DFT results

Pd8Y3Zn [R3m]; r²SCAN; density: 9.03 g/cm³
MoNa2O8PYb [Ibca]; r²SCAN; density: 4.30 g/cm³
O4TaZr [I4_1md]; r²SCAN; density: 7.55 g/cm³
Ag2NSr5 [Fmmm]; r2SCAN+rVV10 (remark: elastically unstable); density: 4.08 g/cm³